Simulation summary

DFT-r2SCAN run on orthorhombic CaNiGa4 (Cmcm) finished: width of hyperbolic range = 0.00 eV, mean interband ε2 from 800 to 2500 nm = 46
DFT-r2SCAN run on rhombohedral Ag3Zn2Ga6 (R-3m) (remark: metallic, and in good metals electrons carry most of the heat) finished: bulk over shear modulus = 4.87, longitudinal sound speed = 3.54 km/s, transverse sound speed = 1.42 km/s, mean sound speed = 1.61 km/s, Debye temperature = 187 K, minimum lattice thermal conductivity = 0.54 W/(m K)
DFT-r2SCAN run on LaTiSn3 (P63/mmc) finished: nearest neighbours (Ti–Sn) = 2.77 Å, nearest neighbours (La–Sn) = 3.47 Å
DFT-r2SCAN run on CuPdRhSe4 (Imma) finished: mean interband ε2 from 800 to 2500 nm = 18
r²SCAN+rVV10 run on orthorhombic TlCuNpTe3 (Cmcm) finished: electron density of states mass = 5.3 m_e, effective density of conduction states at 300 K = 3.1e+20 per cm³, distance to the next conduction band of its spin = 0.00 eV, hole mass = 1.3 m_e, hole density of states mass = 1.4 m_e, effective density of valence states at 300 K = 4.3e+19 per cm³
DFT-r2SCAN run on monoclinic SrCeAlS4 (P2_1/m) finished: energy of formation = -2.04 eV per atom
DFT-r2SCAN run on tetragonal BaAl4As2O12 (I4/m) finished: mean Bader charge (Ba) = 1.68 e, mean Bader charge (Al) = 2.59 e, mean Bader charge (As) = 2.90 e, mean Bader charge (O) = -1.49 e
DFT-r2SCAN run on trigonal Y2Pd12Sn7 (P-3) finished: field gradient Vzz (Y) = -3.48 ×10²¹ V/m², field gradient's asymmetry (Y) = 0.00